DFT results

crystal & system & theory & length of the newly formed Si-C bond in the product [Å] & length of the newly formed Si-H bond in the product [Å] \\
\hline
bilayer-stepped 4H-SiC(0001):H surface & reaction SiCl2(g) + H* → SiHCl2* (insertion in a surface bond) at a surface C atom at a step's edge, surface cell area 2.62 nm² & r2SCAN+rVV10 & 1.90 & 1.46 \\